Calculated properties

Cu3GeTa2NbO11 in C2/c (temperature: 300) was studied in Boltzmann equation in the hybrid HSE06, where its mean phonon thermal conductivity at room temperature from Boltzmann transport with the HSE06 hybrid functional equals 2.12 W m⁻¹ K⁻¹, its lattice thermal conductivity along the least conductive direction at room temperature (BTE, HSE06) equals 1.67 W m⁻¹ K⁻¹, its HSE06 Boltzmann-transport lattice thermal conductivity anisotropy (highest/lowest direction) at room temperature equals 1.70, its HSE06 mean relative line width of the phonon modes at room temperature from the Peierls-Boltzmann equation equals 4.60 % and its fractional contribution of the wave-like channel to κph at room temperature (BTE, HSE06 force constants) equals 33.00 %.
LaAgZnTeO6 in P21 (temperature: 300) was studied in Boltzmann equation in the hybrid HSE06, where its mean phonon thermal conductivity at room temperature from Boltzmann transport with the HSE06 hybrid functional equals 1.77 W m⁻¹ K⁻¹, its lattice thermal conductivity along the least conductive direction at room temperature (BTE, HSE06) equals 1.57 W m⁻¹ K⁻¹, its HSE06 Boltzmann-transport lattice thermal conductivity anisotropy (highest/lowest direction) at room temperature equals 1.19, its HSE06 mean relative line width of the phonon modes at room temperature from the Peierls-Boltzmann equation equals 5.05 % and its fractional contribution of the wave-like channel to κph at room temperature (BTE, HSE06 force constants) equals 24.12 %.
RbGa5SnP6 in P3m1 (temperature: 300) was studied in Boltzmann equation in the hybrid HSE06, where its mean phonon thermal conductivity at room temperature from Boltzmann transport with the HSE06 hybrid functional equals 10.45 W m⁻¹ K⁻¹, its phonon thermal conductivity κph at room temperature in the direction of poorest heat conduction, calculated with HSE06 equals 2.31 W m⁻¹ K⁻¹, its κL,max/κL,min (HSE06, 300 K) equals 6.3, its average frequency-normalised phonon broadening at room temperature at the HSE06 level equals 0.7 % and its fractional contribution of the wave-like channel to κph at room temperature (BTE, HSE06 force constants) equals 0.68 %.
Within Boltzmann equation in the hybrid HSE06, Mg3BeS4 in I-42m (temperature: 300) is found to have a mean phonon thermal conductivity at room temperature from Boltzmann transport with the HSE06 hybrid functional of 23.55 W m⁻¹ K⁻¹, a phonon thermal conductivity κph at room temperature in the direction of poorest heat conduction, calculated with HSE06 of 21.9 W m⁻¹ K⁻¹, a HSE06 Boltzmann-transport lattice thermal conductivity anisotropy (highest/lowest direction) at room temperature of 1.11, a HSE06 mean relative line width of the phonon modes at room temperature from the Peierls-Boltzmann equation of 0.61 % and a fractional contribution of the wave-like channel to κph at room temperature (BTE, HSE06 force constants) of 0.85 %.
Mo2SiSe4S2 in P-3m1 (temperature: 300) was studied in Boltzmann equation in the hybrid HSE06+D3 (remark: relaxed again to a volume 8% smaller than its try's), where its mean phonon thermal conductivity at room temperature from Boltzmann transport with the HSE06 hybrid functional equals 33.41 W m⁻¹ K⁻¹, its lattice thermal conductivity along the least conductive direction at room temperature (BTE, HSE06) equals 1.60 W m⁻¹ K⁻¹, its HSE06 Boltzmann-transport lattice thermal conductivity anisotropy (highest/lowest direction) at room temperature equals 30.88, its HSE06 mean relative line width of the phonon modes at room temperature from the Peierls-Boltzmann equation equals 0.40 % and its fractional contribution of the wave-like channel to κph at room temperature (BTE, HSE06 force constants) equals 0.37 %.
Within Boltzmann equation in the hybrid HSE06, BaSrScGaO5 in Cc (temperature: 300) is found to have a mean phonon thermal conductivity at room temperature from Boltzmann transport with the HSE06 hybrid functional of 2.43 W m⁻¹ K⁻¹, a lattice thermal conductivity along the least conductive direction at room temperature (BTE, HSE06) of 2.02 W m⁻¹ K⁻¹, a HSE06 Boltzmann-transport lattice thermal conductivity anisotropy (highest/lowest direction) at room temperature of 1.34, an average frequency-normalised phonon broadening at room temperature at the HSE06 level of 3.5 % and a fractional contribution of the wave-like channel to κph at room temperature (BTE, HSE06 force constants) of 20.89 %.
GaGe2Si4As in R3m (temperature: 300) was studied in Boltzmann equation in the hybrid HSE06, where its mean phonon thermal conductivity at room temperature from Boltzmann transport with the HSE06 hybrid functional equals 52.42 W m⁻¹ K⁻¹, its lattice thermal conductivity along the least conductive direction at room temperature (BTE, HSE06) equals 36.12 W m⁻¹ K⁻¹, its HSE06 Boltzmann-transport lattice thermal conductivity anisotropy (highest/lowest direction) at room temperature equals 1.68, its HSE06 mean relative line width of the phonon modes at room temperature from the Peierls-Boltzmann equation equals 0.28 % and its fractional contribution of the wave-like channel to κph at room temperature (BTE, HSE06 force constants) equals 0.39 %.
CuPtF6 in P-1 (temperature: 300) was studied in Boltzmann equation in the hybrid HSE06 (remark: without scattering by spins), where its mean phonon thermal conductivity at room temperature from Boltzmann transport with the HSE06 hybrid functional equals 2.94 W m⁻¹ K⁻¹, its phonon thermal conductivity κph at room temperature in the direction of poorest heat conduction, calculated with HSE06 equals 1.90 W m⁻¹ K⁻¹ and its κL,max/κL,min (HSE06, 300 K) equals 2.
Within Boltzmann equation in the hybrid HSE06, calcite-type AlBO3 (temperature: 300) is found to have a mean phonon thermal conductivity at room temperature from Boltzmann transport with the HSE06 hybrid functional of 42.18 W m⁻¹ K⁻¹, a phonon thermal conductivity κph at room temperature in the direction of poorest heat conduction, calculated with HSE06 of 40.6 W m⁻¹ K⁻¹, a HSE06 Boltzmann-transport lattice thermal conductivity anisotropy (highest/lowest direction) at room temperature of 1.06, a HSE06 mean relative line width of the phonon modes at room temperature from the Peierls-Boltzmann equation of 0.56 % and a fractional contribution of the wave-like channel to κph at room temperature (BTE, HSE06 force constants) of 1.09 %.
AlSbO4 in Cmmm (temperature: 300) was studied in Boltzmann equation in the hybrid HSE06, where its mean phonon thermal conductivity at room temperature from Boltzmann transport with the HSE06 hybrid functional equals 44.24 W m⁻¹ K⁻¹, its phonon thermal conductivity κph at room temperature in the direction of poorest heat conduction, calculated with HSE06 equals 27.1 W m⁻¹ K⁻¹, its HSE06 Boltzmann-transport lattice thermal conductivity anisotropy (highest/lowest direction) at room temperature equals 2.14, its HSE06 mean relative line width of the phonon modes at room temperature from the Peierls-Boltzmann equation equals 0.79 % and its fractional contribution of the wave-like channel to κph at room temperature (BTE, HSE06 force constants) equals 0.60 %.
wurtzite BeS (temperature: 300, grain: 20) was studied in Boltzmann equation in the hybrid HSE06, where its mean phonon thermal conductivity at room temperature from Boltzmann transport with the HSE06 hybrid functional equals 133.82 W m⁻¹ K⁻¹, its lattice thermal conductivity along the least conductive direction at room temperature (BTE, HSE06) equals 128.73 W m⁻¹ K⁻¹, its HSE06 Boltzmann-transport lattice thermal conductivity anisotropy (highest/lowest direction) at room temperature equals 1.06, its HSE06 mean relative line width of the phonon modes at room temperature from the Peierls-Boltzmann equation equals 0.32 %, its fractional contribution of the wave-like channel to κph at room temperature (BTE, HSE06 force constants) equals 0.03 % and its average lattice thermal conductivity at room temperature for a grain size of 20 nm (HSE06) equals 19.2 W m⁻¹ K⁻¹.
NaLiBaGaAlO2N2 in P2/m (temperature: 300) was studied in Boltzmann equation in the hybrid HSE06, where its mean phonon thermal conductivity at room temperature from Boltzmann transport with the HSE06 hybrid functional equals 6.15 W m⁻¹ K⁻¹, its phonon thermal conductivity κph at room temperature in the direction of poorest heat conduction, calculated with HSE06 equals 3.80 W m⁻¹ K⁻¹, its κL,max/κL,min (HSE06, 300 K) equals 2.8, its average frequency-normalised phonon broadening at room temperature at the HSE06 level equals 1.3 % and its fractional contribution of the wave-like channel to κph at room temperature (BTE, HSE06 force constants) equals 4.00 %.